PBEsol ΔSCF on r2SCAN+rVV10 geometries predicts that an N atom (in C11H22HfN3; bonded to 2 C and Hf, and to Si of the surface; one of 2 alike) of reacted HfCp(NMe2)3 (split into C11H22HfN3 (on N and Si) and H (on N)) on clean β-Si3N4(0001) surface (coverage 0.67 per nm²) (remark: its lab check passed, but had no case like this; the surface is metastable, as it has a lower form; other products may be lower) has an EB(N 1s) (adsorbate-free surface E_vac = 0, calibrated to one experimental line) of 404.79 eV and a ΔEB(N 1s) relative to the substrate line of 1.98 eV.